RbAlHf2O6 [P4/mmm, tetragonal]
functional: SevenNet-l3i5+D3(BJ) (machine-learned potential)
Voigt–Reuss–Hill shear modulus: 82.63 GPa
isotropic Young's modulus in the Voigt–Reuss–Hill (VRH) scheme: 209.8 GPa
elastic tensor component C11: 320.4 GPa
elastic tensor component C12: 82.25 GPa
elastic tensor component C13: 44.43 GPa
elastic tensor component C33: 382.9 GPa

Mg3ZnCd4S8 [Pm]
functional: PET-OMAD-S+D3(BJ) (machine-learned potential)
Voigt–Reuss–Hill shear modulus: 16.69 GPa
isotropic Young's modulus in the Voigt–Reuss–Hill (VRH) scheme: 46.06 GPa
maximum phonon frequency at Γ (simulation cell): 388.9 cm^-1
ΔH_mix relative to Mg3Zn5S8 (Pm) and Mg3Cd5S8 (Pm): 5.869 meV atom⁻¹
polycrystalline Poisson's ratio ν (Hill average): 0.380
longitudinal acoustic velocity (polycrystalline average): 4.707 km s⁻¹

HfRhSi [P-62m, hexagonal]
functional: MACE-MPA-0 (machine-learned potential)
Voigt–Reuss–Hill shear modulus: 86.47 GPa
isotropic Young's modulus in the Voigt–Reuss–Hill (VRH) scheme: 225.4 GPa
elastic tensor component C11: 293.0 GPa
elastic tensor component C12: 122.1 GPa
elastic tensor component C13: 157.3 GPa
elastic tensor component C33: 261.5 GPa

AlIn5P2As3Sb [P1, triclinic]
functional: PET-MAD-S 1.6 (machine-learned potential)
Voigt–Reuss–Hill shear modulus: 27.93 GPa
isotropic Young's modulus in the Voigt–Reuss–Hill (VRH) scheme: 72.26 GPa
maximum phonon frequency at Γ (simulation cell): 390.7 cm^-1
ΔH_mix relative to Al6P2As3Sb (Cm) and In6P2As3Sb (Cm): -3.175 meV atom⁻¹
polycrystalline Poisson's ratio ν (Hill average): 0.294
empirically predicted hardness HV: 4.217 GPa